formula, space group, system, functional, result
GaAs, F4̄3m, "interstitial O at the As core of the vacancy-type Frank partial dislocation, Burgers vector 1/3⟨111⟩, line along ⟨110⟩, fault plane (111), lowest core structure found, one defect per 16.0 Å of line", r²SCAN, "nearest-neighbour distance of O in the bulk, charge state 0 1.75 Å; Löwdin partial charge of O in the bulk for the 0 charge state -0.73 e; relaxation volume Ω_rel in the bulk for charge state 0 13.2 Å³"
AlN, P63mc, "O on N's site at the threading screw (c-type) dislocation, Burgers vector [0001], line along [0001], lowest core structure found, one defect per 10.0 Å of line", r²SCAN, "O nearest-neighbour distance at the dislocation core (q = +1) 1.73 Å; net atomic charge of O at the dislocation core from Löwdin population analysis, charge state +1 -0.82 e; lowest-energy site to core center distance (q = +1) 0.9 Å; excess Voronoi cell volume in the defect-free core at its preferred segregation site (charge state +1) 4.0 %"